Calculated properties

Within r2SCAN meta-GGA, the (010) surface plane of YSc₂CuAl₃Ge₂ in Amm2, No. 38 (11.8 Å thick) is found to have a work function Φ of 3.45 eV.

The (110) surface plane of niobium vanadium carbide Nb₂V₂C₃ in C2/m, No. 12 (8.7 Å thick) was studied in DFT (PBEsol), where its work function Φ equals 3.24 eV.

Within DFT (PBEsol), a (001) film of Ba2PdGa2 (about 11 Å thick (on the ordered crystal's own axes), with Cd for the outermost Ga) is found to have a work function Φ of 2.76 eV.

Within DFT (PBEsol), the (10-10) surface of TiRu3Al2 in P-3m1 (11.1 Å film) is found to have a work function Φ of 4.48 eV.

The (001) surface of U2RuC2 in I4/mmm (12.3 Å film) was studied in DFT (PBEsol), where its work function Φ equals 3.25 eV.

The (10-10) surface plane of Ba₂NF in R-3m, No. 166 (5.7 Å thick) was studied in r2SCAN meta-GGA, where its work function Φ equals 1.91 eV.

The (110) surface of Ti3FeRh2 in P4/mmm (6.2 Å film) was studied in r2SCAN+rVV10, where its work function Φ equals 4.51 eV.

Within TASK, an ultrathin sheet of tantalum iron telluride TaFeTe₂ in P3m1, No. 156 (1 monolayer) (remark: doubtful) is found to have a work function Φ of 3.77 eV.